Computed values

Q: What does LDA (VWN) give for the (0001) facet of In<sub>4</sub>Rh<sub>3</sub> [R-3m, #166] (7.2 Å film) (remark: doubtful: it includes the strain energy of another functional's geometry)?
A: The E<sub>surf</sub> is 1.2 J m⁻².

Q: What does r²SCAN+rVV10+SOC give for AuCuSi [F-43m, #216]?
A: The heat of formation is 0.0 eV atom⁻¹.